First-principles data

HSE06 predicts that monoclinic BaSP2O8 [C2/m] has a calculated band gap Eg of 3.7 eV.
MGGAC gives monoclinic CMn2 [C2/m] (up-up-down-down spin configuration) a magnetization M of 0.0 Bohr magnetons per atom.